{"formula": "Ca3Mg7In4", "sg": "P-1", "case": "neutral Ca-on-Mg antisite (next to 2 Ca, 3 In and 5 Mg), 28-atom cell, from the pure elements", "xc": "r²SCAN", "ΔE_f [eV]": 0.26}
{"formula": "ZrCuSiP", "sg": "P4/nmm", "case": "neutral Zr vacancy, 32-atom cell", "xc": "r²SCAN", "average outward breathing displacement of the defect's nearest neighbours [Å]": -0.029, "max. displacement of host atoms [Å]": 0.073}
{"formula": "(100) orthorhombic NiSeO₃ surface", "sg": "#62", "case": "thickness t = 8.8 Å", "xc": "HSE", "remark": "not the ground state", "magnetic moment per atom [μ_B/atom]": 0.40}
{"formula": "(10-10) trigonal Rb₂LiCrI₆ surface", "sg": "#164", "case": "thickness t = 6.8 Å", "xc": "HSE", "mean NN distance [Å]": 2.955, "geometric slab thickness excluding atomic radii [Å]": 4.347, "shortest nearest-neighbor distance [Å]": 2.752}
{"formula": "CaNi3Si2", "sg": "P6/mmm", "case": "neutral Si vacancy, 36-atom cell, from the pure elements", "xc": "r²SCAN", "ΔE_f [eV]": 2.04}
{"formula": "(110) tetragonal Ca₂AuGa surface", "sg": "#123", "case": "thickness t = 10.1 Å", "xc": "DFT-LDA", "electron work function [eV]": 3.22}
{"formula": "(11-20) rhombohedral Sc₄Au₂CuGa surface", "sg": "#166", "case": "thickness t = 4.7 Å", "xc": "HSE", "electron work function [eV]": 3.76}
{"formula": "(010) monoclinic Y₂Zr₂O₇ surface", "sg": "#12", "case": "thickness t = 9.4 Å", "xc": "r²SCAN", "VBM depth below vacuum [eV]": 6.03}